HSE06 at r2SCAN's lattice predicts that Mg on Si's site in β-Si3N4 in P63/m (charge -2, Cs symmetry) has a mean distance from Mg to 4 N neighbours (for the defect's Mg) of 1.943 Å.